Relaxed structures from a DFT study of the ligand transfer F* + Hhfac → hfac* + HF, which hands hfac to the added Al atom (originally bonded to 5 F) on α-AlF3(01-12) with one added AlF3 unit

They can include metastable forms and reference structures, such as a clean host or a free molecule. Learned potentials proposed many of the starting structures, and made any amorphous part.

A slab (Al49C5F153H2O2), relaxed in r2SCAN+rVV10 with the first 56 atoms held:
211
Lattice="13.872 0 0 0.5614 13.8607 0 0 0 30" pbc="T T F"
F 6.68 0.451 6
F 13.616 0.451 6.001
F 3.353 3.916 6
F 10.285 3.914 6.001
F 6.958 7.379 6.001
F 13.898 7.383 6
F 3.633 10.847 6
F 10.57 10.849 6
F 1.965 0.369 7.363
F 8.901 0.369 7.363
F 3.991 1.794 7.396
F 10.927 1.794 7.397
F 5.574 3.834 7.363
F 12.509 3.834 7.362
F 0.663 5.26 7.395
F 7.6 5.259 7.396
F 2.246 7.3 7.363
F 9.181 7.299 7.362
F 4.272 8.725 7.396
F 11.207 8.725 7.395
F 5.854 10.765 7.363
F 12.791 10.765 7.363
F 0.944 12.19 7.396
F 7.88 12.19 7.396
Al 0.153 0.141 7.579
Al 7.089 0.141 7.579
Al 3.762 3.606 7.579
Al 10.697 3.606 7.58
Al 0.434 7.072 7.579
Al 7.37 7.071 7.579
Al 4.042 10.536 7.579
Al 10.978 10.537 7.579
Al 3.605 0.18 7.966
Al 10.541 0.18 7.967
Al 0.277 3.646 7.966
Al 7.214 3.645 7.967
Al 3.886 7.111 7.966
Al 10.822 7.111 7.965
Al 0.559 10.576 7.966
Al 7.494 10.576 7.966
F 6.93 1.913 8.076
F 13.866 1.913 8.076
F 2.002 3.298 8.083
F 8.938 3.297 8.086
F 3.603 5.378 8.076
F 10.539 5.378 8.075
F 5.611 6.763 8.085
F 12.546 6.763 8.082
F 7.211 8.843 8.075
F 14.147 8.843 8.077
F 2.283 10.227 8.084
F 9.219 10.228 8.083
F 3.883 12.308 8.076
F 10.819 12.308 8.077
F 5.891 13.693 8.084
F 12.827 13.693 8.084
F 11.032 3.353 9.423
F 7.745 6.805 9.426
F 4.422 10.247 9.414
F 11.349 10.278 9.43
F 8.041 13.735 9.424
F 1.08 13.77 9.448
F 4.106 3.343 9.452
F 0.79 6.86 9.454
F 3.291 0.62 9.603
F 10.247 0.604 9.624
F 13.865 4.046 9.598
F 6.945 4.064 9.625
F 3.574 7.529 9.614
F 10.526 7.54 9.619
F 14.108 10.94 9.621
F 7.176 10.997 9.616
F 5.473 0.589 10.848
F 4.562 12.383 10.83
F 12.401 0.62 10.942
F 7.645 2.01 10.907
F 4.288 5.462 10.885
F 11.201 5.495 10.901
F 5.732 7.523 10.875
F 7.87 8.945 10.896
F 2.404 10.967 10.867
F 9.333 11.005 10.883
F 11.494 12.42 10.895
F 0.685 2.006 11.012
F 2.132 4.043 11.021
F 9.07 4.092 10.975
F 12.668 7.58 10.977
F 0.947 8.931 11.023
Al 7.22 0.276 11.142
Al 7.476 7.2 11.143
Al 4.152 10.652 11.124
Al 11.088 10.683 11.148
Al 0.281 0.256 11.208
Al 3.904 3.721 11.203
Al 10.811 3.747 11.153
Al 0.548 7.198 11.23
Al 3.756 0.254 11.302
Al 0.378 3.756 11.311
Al 4.019 7.186 11.341
Al 10.686 0.291 11.369
Al 7.356 3.738 11.381
Al 10.947 7.23 11.362
Al 0.683 10.67 11.362
Al 7.623 10.676 11.351
F 12.505 3.368 11.496
F 13.962 5.51 11.492
F 3.514 2.001 11.642
F 10.396 2.05 11.632
F 5.632 3.356 11.569
F 7.082 5.503 11.627
F 2.284 6.839 11.604
F 9.188 6.891 11.607
F 3.776 8.956 11.617
F 10.67 8.994 11.617
F 5.869 10.349 11.614
F 12.795 10.351 11.636
F 7.377 12.439 11.621
F 14.292 12.412 11.551
F 2.583 13.764 11.584
F 9.49 13.805 11.623
F 6.886 0.737 12.89
F 3.808 4.183 12.939
F 10.674 4.21 12.934
F 7.164 7.657 12.891
F 3.839 11.118 12.869
F 10.764 11.16 12.888
F 0.028 0.505 12.97
F 0.451 3.731 13.048
F 0.335 7.43 13.026
F 4.784 13.736 12.992
F 11.061 0.012 13.093
F 7.693 3.481 13.124
F 4.43 6.94 13.064
F 11.267 6.974 13.088
F 8.003 10.402 13.079
F 1.082 10.522 13.085
F 2.196 0.626 14.242
F 4.357 2.03 14.296
F 9.05 0.642 14.418
F 11.224 2.169 14.403
F 2.408 7.554 14.418
F 11.446 9.119 14.44
F 5.973 11.026 14.398
F 8.134 12.538 14.426
Al 7.315 0.415 14.534
F 2.243 3.31 14.5
F 7.85 5.606 14.471
Al 7.549 7.338 14.544
F 9.284 7.607 14.483
F 4.528 9.046 14.499
Al 4.236 10.786 14.513
Al 11.165 10.852 14.539
F 12.908 11.115 14.464
Al 10.917 3.893 14.619
F 5.724 4.064 14.631
F 1.275 12.52 14.641
Al 3.915 0.338 14.722
Al 0.434 0.4 14.736
F 13.878 2.11 14.726
Al 3.977 3.766 14.69
Al 0.542 3.774 14.841
F 0.924 5.494 14.778
Al 0.678 7.297 14.82
Al 10.836 0.42 14.919
Al 4.124 7.252 14.868
Al 11.058 7.36 14.916
Al 0.796 10.795 14.92
Al 7.738 10.788 14.909
Al 7.486 3.85 14.991
F 12.634 4.141 15.029
F 12.811 7.011 15.05
F 0.427 9.05 14.958
F 5.667 0.063 15.127
F 9.288 3.521 15.109
F 3.743 5.493 15.091
F 10.682 5.565 15.124
F 5.918 6.989 15.119
F 7.393 8.991 15.139
F 2.621 10.461 15.104
F 9.533 10.502 15.117
F 4.124 12.456 15.128
F 12.598 0.061 15.157
F 7.179 2.032 15.195
F 11.014 12.486 15.167
F 1.078 0.826 16.412
F 3.502 0.855 16.376
F 3.616 3.275 16.416
F 10.511 0.886 16.488
F 3.866 7.626 16.519
F 10.846 7.762 16.525
F 7.41 11.208 16.488
F 1.045 3.4 16.551
F 7.334 4.258 16.597
O 1.066 7.269 16.649
F 0.519 11.009 16.567
Al 2.294 2.102 16.963
H 2.976 8.611 17.219
F 12.964 5.602 17.314
O 2.745 9.483 17.676
C 0.515 7.462 17.766
C 13.467 6.345 18.305
C 1.683 9.536 18.391
F 2.324 2.059 18.592
C 0.714 8.566 18.589
F 2.253 11.823 18.63
F 12.467 6.82 19.039
F 0.344 5.538 19.074
C 1.626 10.821 19.229
H 13.903 8.713 19.413
F 14.244 11.174 19.492
F 2.246 10.575 20.399

A slab (Al49C5F153H2O2), relaxed in r2SCAN+rVV10 with the first 56 atoms held:
211
Lattice="13.872 0 0 0.5614 13.8607 0 0 0 30" pbc="T T F"
F 6.68 0.451 6
F 13.616 0.451 6.001
F 3.353 3.916 6
F 10.285 3.914 6.001
F 6.958 7.379 6.001
F 13.898 7.383 6
F 3.633 10.847 6
F 10.57 10.849 6
F 1.965 0.369 7.363
F 8.901 0.369 7.363
F 3.991 1.794 7.396
F 10.927 1.794 7.397
F 5.574 3.834 7.363
F 12.509 3.834 7.362
F 0.663 5.26 7.395
F 7.6 5.259 7.396
F 2.246 7.3 7.363
F 9.181 7.299 7.362
F 4.272 8.725 7.396
F 11.207 8.725 7.395
F 5.854 10.765 7.363
F 12.791 10.765 7.363
F 0.944 12.19 7.396
F 7.88 12.19 7.396
Al 0.153 0.141 7.579
Al 7.089 0.141 7.579
Al 3.762 3.606 7.579
Al 10.697 3.606 7.58
Al 0.434 7.072 7.579
Al 7.37 7.071 7.579
Al 4.042 10.536 7.579
Al 10.978 10.537 7.579
Al 3.605 0.18 7.966
Al 10.541 0.18 7.967
Al 0.277 3.646 7.966
Al 7.214 3.645 7.967
Al 3.886 7.111 7.966
Al 10.822 7.111 7.965
Al 0.559 10.576 7.966
Al 7.494 10.576 7.966
F 6.93 1.913 8.076
F 13.866 1.913 8.076
F 2.002 3.298 8.083
F 8.938 3.297 8.086
F 3.603 5.378 8.076
F 10.539 5.378 8.075
F 5.611 6.763 8.085
F 12.546 6.763 8.082
F 7.211 8.843 8.075
F 14.147 8.843 8.077
F 2.283 10.227 8.084
F 9.219 10.228 8.083
F 3.883 12.308 8.076
F 10.819 12.308 8.077
F 5.891 13.693 8.084
F 12.827 13.693 8.084
F 11.032 3.353 9.424
F 7.745 6.805 9.426
F 4.422 10.247 9.414
F 11.349 10.278 9.43
F 8.041 13.735 9.424
F 1.08 13.771 9.448
F 4.105 3.343 9.452
F 0.79 6.86 9.454
F 3.291 0.62 9.603
F 10.247 0.604 9.624
F 13.866 4.045 9.598
F 6.946 4.064 9.625
F 3.573 7.529 9.614
F 10.526 7.539 9.619
F 14.108 10.94 9.621
F 7.176 10.998 9.616
F 5.473 0.589 10.848
F 4.562 12.383 10.83
F 12.401 0.62 10.943
F 7.645 2.01 10.907
F 4.288 5.461 10.885
F 11.201 5.495 10.901
F 5.732 7.522 10.874
F 7.87 8.945 10.896
F 2.404 10.967 10.866
F 9.334 11.005 10.883
F 11.494 12.42 10.895
F 0.685 2.006 11.014
F 2.132 4.043 11.022
F 9.07 4.092 10.976
F 12.668 7.58 10.977
F 0.947 8.931 11.023
Al 7.22 0.276 11.142
Al 7.477 7.2 11.143
Al 4.152 10.651 11.123
Al 11.088 10.683 11.148
Al 0.281 0.256 11.209
Al 3.904 3.721 11.203
Al 10.811 3.747 11.154
Al 0.548 7.198 11.23
Al 3.757 0.253 11.302
Al 0.377 3.756 11.313
Al 4.019 7.186 11.34
Al 10.686 0.291 11.37
Al 7.356 3.737 11.381
Al 10.948 7.23 11.362
Al 0.683 10.67 11.362
Al 7.623 10.676 11.351
F 12.505 3.368 11.496
F 13.962 5.51 11.491
F 14.292 12.412 11.55
F 3.514 2.001 11.643
F 10.396 2.05 11.632
F 5.632 3.356 11.569
F 7.082 5.503 11.627
F 2.284 6.839 11.604
F 9.188 6.891 11.607
F 3.776 8.955 11.617
F 10.67 8.994 11.617
F 5.87 10.348 11.613
F 12.795 10.351 11.636
F 7.377 12.439 11.621
F 2.583 13.764 11.584
F 9.49 13.805 11.623
F 6.886 0.737 12.89
F 3.809 4.183 12.939
F 10.674 4.21 12.935
F 7.162 7.657 12.89
F 3.84 11.117 12.868
F 10.764 11.16 12.888
F 0.029 0.504 12.971
F 0.448 3.733 13.05
F 0.335 7.428 13.027
F 4.784 13.735 12.992
F 11.061 0.012 13.093
F 7.693 3.48 13.124
F 4.43 6.94 13.064
F 11.269 6.974 13.088
F 8.003 10.402 13.08
F 1.082 10.523 13.083
F 2.196 0.626 14.243
F 4.356 2.028 14.296
F 9.051 0.643 14.417
F 11.223 2.169 14.403
F 2.409 7.553 14.418
F 11.447 9.119 14.44
F 5.973 11.024 14.398
F 8.134 12.538 14.427
Al 7.315 0.415 14.534
F 2.243 3.311 14.499
F 7.85 5.606 14.469
Al 7.55 7.338 14.543
F 9.284 7.607 14.478
F 4.528 9.045 14.501
Al 4.236 10.785 14.513
Al 11.165 10.852 14.539
F 12.908 11.117 14.464
Al 10.917 3.893 14.62
F 5.724 4.062 14.629
F 1.275 12.519 14.64
Al 3.916 0.336 14.722
Al 0.434 0.399 14.736
F 13.879 2.109 14.727
Al 3.977 3.764 14.69
Al 0.542 3.773 14.844
F 0.922 5.494 14.783
Al 0.678 7.297 14.822
Al 10.836 0.42 14.92
Al 4.125 7.25 14.868
Al 11.057 7.361 14.916
Al 0.796 10.795 14.918
Al 7.738 10.787 14.91
Al 7.486 3.85 14.991
F 12.633 4.14 15.035
F 0.425 9.051 14.954
F 5.667 0.063 15.127
F 9.287 3.522 15.11
F 3.743 5.492 15.091
F 10.682 5.566 15.124
F 5.919 6.988 15.118
F 12.81 7.012 15.054
F 7.394 8.99 15.139
F 2.621 10.46 15.101
F 9.533 10.502 15.117
F 4.124 12.455 15.127
F 12.598 0.061 15.158
F 7.18 2.033 15.195
F 11.014 12.486 15.167
F 1.078 0.823 16.413
F 3.503 0.852 16.377
F 3.615 3.272 16.416
F 10.511 0.885 16.488
F 3.868 7.621 16.52
F 10.838 7.766 16.523
F 7.409 11.207 16.488
F 1.046 3.395 16.553
F 7.33 4.263 16.595
O 1.069 7.276 16.649
F 0.522 11.008 16.567
Al 2.295 2.097 16.964
H 2.984 8.613 17.213
F 12.978 5.604 17.329
O 2.755 9.487 17.667
C 0.52 7.475 17.766
C 13.475 6.36 18.312
C 1.693 9.547 18.382
F 2.328 2.052 18.593
C 0.723 8.581 18.585
F 2.284 11.828 18.617
F 12.47 6.837 19.039
F 0.356 5.568 19.093
C 1.645 10.834 19.217
H 13.912 8.732 19.409
F 14.266 11.201 19.475
F 2.258 10.584 20.39

A slab (Al49C5F153H2O2), relaxed in r2SCAN+rVV10 with the first 56 atoms held:
211
Lattice="13.872 0 0 0.5614 13.8607 0 0 0 30" pbc="T T F"
F 6.68 0.451 6
F 13.616 0.451 6.001
F 3.353 3.916 6
F 10.285 3.914 6.001
F 6.958 7.379 6.001
F 13.898 7.383 6
F 3.633 10.847 6
F 10.57 10.849 6
F 1.965 0.369 7.363
F 8.901 0.369 7.363
F 3.991 1.794 7.396
F 10.927 1.794 7.397
F 5.574 3.834 7.363
F 12.509 3.834 7.362
F 0.663 5.26 7.395
F 7.6 5.259 7.396
F 2.246 7.3 7.363
F 9.181 7.299 7.362
F 4.272 8.725 7.396
F 11.207 8.725 7.395
F 5.854 10.765 7.363
F 12.791 10.765 7.363
F 0.944 12.19 7.396
F 7.88 12.19 7.396
Al 0.153 0.141 7.579
Al 7.089 0.141 7.579
Al 3.762 3.606 7.579
Al 10.697 3.606 7.58
Al 0.434 7.072 7.579
Al 7.37 7.071 7.579
Al 4.042 10.536 7.579
Al 10.978 10.537 7.579
Al 3.605 0.18 7.966
Al 10.541 0.18 7.967
Al 0.277 3.646 7.966
Al 7.214 3.645 7.967
Al 3.886 7.111 7.966
Al 10.822 7.111 7.965
Al 0.559 10.576 7.966
Al 7.494 10.576 7.966
F 6.93 1.913 8.076
F 13.866 1.913 8.076
F 2.002 3.298 8.083
F 8.938 3.297 8.086
F 3.603 5.378 8.076
F 10.539 5.378 8.075
F 5.611 6.763 8.085
F 12.546 6.763 8.082
F 7.211 8.843 8.075
F 14.147 8.843 8.077
F 2.283 10.227 8.084
F 9.219 10.228 8.083
F 3.883 12.308 8.076
F 10.819 12.308 8.077
F 5.891 13.693 8.084
F 12.827 13.693 8.084
F 4.105 3.34 9.449
F 11.03 3.349 9.419
F 7.748 6.803 9.42
F 4.422 10.251 9.416
F 11.35 10.277 9.432
F 8.042 13.736 9.425
F 1.081 13.764 9.448
F 0.789 6.858 9.462
F 3.294 0.622 9.603
F 10.248 0.603 9.624
F 6.945 4.062 9.625
F 13.868 4.063 9.595
F 3.556 7.536 9.608
F 10.523 7.543 9.615
F 14.121 10.937 9.629
F 7.181 10.998 9.617
F 5.477 0.593 10.849
F 5.726 7.519 10.844
F 4.567 12.387 10.832
F 12.405 0.613 10.941
F 7.645 2.011 10.912
F 4.277 5.463 10.866
F 11.199 5.491 10.889
F 7.871 8.946 10.893
F 2.409 10.968 10.881
F 9.339 11.001 10.891
F 11.498 12.417 10.894
F 0.685 2.006 10.99
F 2.129 4.043 11.024
F 9.07 4.091 10.974
F 12.67 7.577 10.96
F 0.951 8.929 11.032
Al 7.224 0.275 11.143
Al 10.809 3.743 11.147
Al 7.473 7.202 11.133
Al 4.157 10.655 11.128
Al 0.285 0.255 11.207
Al 3.903 3.724 11.198
Al 0.542 7.201 11.245
Al 11.095 10.68 11.151
Al 3.76 0.258 11.301
Al 0.375 3.754 11.304
Al 4.012 7.189 11.321
Al 10.689 0.287 11.368
Al 7.356 3.739 11.381
Al 10.95 7.226 11.353
Al 0.691 10.666 11.382
Al 7.628 10.675 11.355
F 12.503 3.364 11.478
F 13.966 5.509 11.518
F 3.516 2.006 11.642
F 10.397 2.047 11.629
F 5.631 3.361 11.57
F 7.081 5.504 11.623
F 2.278 6.845 11.614
F 9.189 6.89 11.599
F 3.781 8.957 11.614
F 10.677 8.988 11.621
F 12.802 10.349 11.64
F 5.873 10.35 11.617
F 7.38 12.439 11.621
F 14.304 12.41 11.571
F 2.588 13.768 11.585
F 9.493 13.803 11.623
F 6.894 0.733 12.892
F 3.81 4.198 12.932
F 10.681 4.203 12.929
F 7.121 7.658 12.867
F 3.85 11.13 12.875
F 10.781 11.16 12.89
F 0.038 0.528 12.966
F 0.429 3.689 13.04
F 4.429 6.925 13.034
F 4.791 13.748 12.991
F 11.067 0.011 13.091
F 7.696 3.493 13.127
F 11.328 6.954 13.066
F 0.302 7.457 13.05
F 8 10.402 13.086
F 1.094 10.49 13.109
F 2.206 0.649 14.247
F 4.36 2.044 14.295
F 9.282 7.607 14.267
F 9.06 0.637 14.425
F 11.228 2.168 14.396
F 2.398 7.543 14.4
F 4.527 9.049 14.423
F 11.473 9.11 14.415
F 5.985 11.012 14.444
F 8.137 12.535 14.437
Al 7.324 0.412 14.536
F 2.241 3.331 14.49
F 7.862 5.61 14.501
Al 7.563 7.343 14.508
Al 4.246 10.792 14.518
Al 11.193 10.845 14.539
F 12.934 11.094 14.472
Al 10.914 3.89 14.616
F 5.726 4.078 14.624
F 1.307 12.522 14.597
Al 3.925 0.35 14.721
Al 0.444 0.394 14.73
F 13.876 2.104 14.747
Al 3.98 3.783 14.678
F 0.874 5.494 14.72
Al 0.531 3.769 14.825
Al 0.666 7.302 14.849
Al 4.129 7.282 14.811
Al 10.849 0.413 14.918
Al 11.021 7.368 14.864
Al 7.765 10.778 14.924
Al 7.486 3.851 14.998
Al 0.826 10.8 14.962
F 12.613 0.05 15.148
F 5.673 0.072 15.129
F 9.289 3.521 15.119
F 12.625 4.138 15.068
F 3.748 5.515 15.09
F 10.674 5.57 15.092
F 5.922 7.003 15.074
F 12.786 7.031 15.137
F 0.482 9.042 15.057
F 9.559 10.497 15.107
F 4.136 12.472 15.12
F 7.184 2.034 15.186
F 7.439 8.975 15.15
F 2.656 10.464 15.156
F 11.035 12.481 15.163
F 1.092 0.837 16.416
F 3.514 0.873 16.38
F 3.614 3.294 16.403
F 10.549 7.797 16.406
F 10.533 0.888 16.485
F 1.046 3.431 16.54
F 3.899 7.684 16.465
F 7.455 11.193 16.507
F 7.314 4.237 16.607
F 0.55 11.104 16.578
O 1.197 7.023 16.657
Al 2.297 2.116 16.941
H 3.581 6.595 17.371
F 12.967 8.517 17.447
C 0.795 6.93 17.845
F 12.382 6.451 17.865
O 3.668 5.856 18.064
C 13.245 7.435 18.164
F 2.319 2.163 18.574
C 2.721 5.757 18.919
C 1.459 6.316 18.912
F 13.095 7.736 19.455
H 0.892 6.205 19.825
F 4.078 4.06 19.851
C 3.153 4.954 20.156
F 2.119 4.346 20.733
F 3.674 5.824 21.043

A slab (Al49C5F152HO2), relaxed in r2SCAN+rVV10 with the first 56 atoms held:
209
Lattice="13.872 0 0 0.5614 13.8607 0 0 0 30" pbc="T T F"
F 6.68 0.451 6
F 13.616 0.451 6.001
F 3.353 3.916 6
F 10.285 3.914 6.001
F 6.958 7.379 6.001
F 13.898 7.383 6
F 3.633 10.847 6
F 10.57 10.849 6
F 1.965 0.369 7.363
F 8.901 0.369 7.363
F 3.991 1.794 7.396
F 10.927 1.794 7.397
F 5.574 3.834 7.363
F 12.509 3.834 7.362
F 0.663 5.26 7.395
F 7.6 5.259 7.396
F 2.246 7.3 7.363
F 9.181 7.299 7.362
F 4.272 8.725 7.396
F 11.207 8.725 7.395
F 5.854 10.765 7.363
F 12.791 10.765 7.363
F 0.944 12.19 7.396
F 7.88 12.19 7.396
Al 0.153 0.141 7.579
Al 7.089 0.141 7.579
Al 3.762 3.606 7.579
Al 10.697 3.606 7.58
Al 0.434 7.072 7.579
Al 7.37 7.071 7.579
Al 4.042 10.536 7.579
Al 10.978 10.537 7.579
Al 3.605 0.18 7.966
Al 10.541 0.18 7.967
Al 0.277 3.646 7.966
Al 7.214 3.645 7.967
Al 3.886 7.111 7.966
Al 10.822 7.111 7.965
Al 0.559 10.576 7.966
Al 7.494 10.576 7.966
F 6.93 1.913 8.076
F 13.866 1.913 8.076
F 2.002 3.298 8.083
F 8.938 3.297 8.086
F 3.603 5.378 8.076
F 10.539 5.378 8.075
F 5.611 6.763 8.085
F 12.546 6.763 8.082
F 7.211 8.843 8.075
F 14.147 8.843 8.077
F 2.283 10.227 8.084
F 9.219 10.228 8.083
F 3.883 12.308 8.076
F 10.819 12.308 8.077
F 5.891 13.693 8.084
F 12.827 13.693 8.084
F 11.035 3.354 9.428
F 7.741 6.806 9.428
F 0.814 6.853 9.405
F 4.416 10.25 9.419
F 11.348 10.276 9.432
F 8.043 13.734 9.424
F 4.088 3.347 9.457
F 1.081 13.789 9.461
F 3.295 0.617 9.603
F 10.251 0.602 9.625
F 13.891 3.996 9.615
F 6.957 4.064 9.625
F 3.563 7.528 9.614
F 10.499 7.538 9.612
F 14.117 10.94 9.625
F 7.182 10.992 9.619
F 5.477 0.588 10.847
F 4.563 12.381 10.831
F 12.407 0.616 10.941
F 7.656 2.008 10.91
F 4.264 5.463 10.878
F 11.198 5.494 10.898
F 5.72 7.514 10.872
F 12.651 7.597 10.891
F 7.866 8.941 10.904
F 2.402 10.963 10.893
F 9.337 11 10.897
F 11.501 12.414 10.896
F 9.074 4.091 10.989
F 0.947 8.932 10.983
Al 7.224 0.274 11.143
F 0.686 2.021 11.127
F 2.122 4.053 11.094
Al 0.53 7.212 11.13
Al 7.466 7.197 11.146
Al 4.154 10.652 11.135
Al 0.284 0.25 11.224
Al 3.906 3.72 11.213
Al 10.812 3.743 11.159
Al 11.092 10.68 11.151
Al 3.761 0.251 11.306
Al 4.004 7.184 11.346
Al 10.939 7.229 11.347
Al 10.69 0.286 11.37
Al 7.359 3.734 11.387
Al 0.368 3.778 11.36
F 13.93 5.543 11.404
Al 0.686 10.661 11.383
Al 7.623 10.673 11.36
F 5.638 3.345 11.549
F 12.506 3.368 11.512
F 3.513 2 11.638
F 10.402 2.046 11.633
F 7.079 5.498 11.628
F 2.245 6.855 11.594
F 9.185 6.89 11.612
F 3.767 8.954 11.614
F 10.671 8.989 11.619
F 5.869 10.347 11.62
F 12.8 10.335 11.637
F 7.38 12.437 11.622
F 14.298 12.394 11.562
F 2.586 13.76 11.582
F 9.495 13.799 11.621
F 6.896 0.736 12.889
F 3.863 4.189 12.94
F 10.694 4.206 12.942
F 14.092 7.464 12.933
F 7.134 7.649 12.888
F 3.842 11.123 12.879
F 10.789 11.154 12.897
F 13.88 0.447 12.975
F 4.792 13.734 12.989
F 11.068 0.005 13.091
F 7.687 3.486 13.134
F 0.356 3.984 13.118
F 4.391 6.925 13.062
F 11.316 6.971 13.068
F 1.062 10.434 13.124
F 7.998 10.399 13.09
F 2.197 0.621 14.221
F 4.325 2.033 14.264
F 9.057 0.62 14.414
F 11.228 2.163 14.388
F 2.33 7.468 14.356
F 9.27 7.593 14.372
F 4.492 9.036 14.407
F 11.439 9.097 14.427
F 5.975 10.997 14.445
F 8.126 12.53 14.431
Al 7.317 0.408 14.534
F 2.214 3.447 14.457
F 7.836 5.603 14.508
Al 7.531 7.337 14.54
Al 4.234 10.774 14.526
F 12.931 11.031 14.499
F 13.915 2.133 14.602
Al 10.922 3.879 14.63
Al 0.604 7.301 14.613
Al 11.182 10.838 14.55
F 1.268 12.505 14.632
Al 3.905 0.346 14.722
Al 0.446 0.404 14.73
Al 3.969 3.765 14.697
F 5.726 4.04 14.672
Al 10.845 0.416 14.917
Al 0.534 3.787 14.906
Al 4.093 7.264 14.89
Al 11.012 7.361 14.892
Al 7.747 10.78 14.929
Al 7.484 3.842 15.015
Al 0.824 10.78 14.996
F 5.665 0.076 15.121
F 9.294 3.521 15.117
F 3.753 5.492 15.101
F 0.856 5.581 15.065
F 10.691 5.567 15.088
F 5.901 7.008 15.114
F 12.805 7.046 15.109
F 0.522 8.955 15.145
F 9.548 10.503 15.119
F 4.13 12.458 15.118
F 12.608 0.09 15.165
F 7.2 2.021 15.204
F 12.615 4.111 15.162
F 7.423 8.981 15.16
F 2.635 10.458 15.156
F 11.054 12.476 15.167
F 1.056 0.858 16.371
F 3.512 0.855 16.377
F 3.605 3.215 16.375
F 10.508 0.895 16.48
F 3.752 7.706 16.461
F 10.699 7.747 16.482
F 7.449 11.21 16.51
F 1.011 3.312 16.565
F 7.36 4.23 16.629
F 0.518 11.049 16.608
Al 2.316 2.057 17.17
O 2.242 0.77 18.513
O 2.483 3.31 18.546
C 2.29 0.841 19.775
C 2.503 3.199 19.805
F 3.777 12.563 20.066
F 1.617 12.738 20.15
F 3.75 5.162 20.154
F 1.589 5.321 20.23
C 2.413 2.009 20.514
C 2.633 4.542 20.534
C 2.764 13.337 20.468
H 2.442 1.993 21.59
F 2.827 13.455 21.8
F 2.666 4.382 21.862
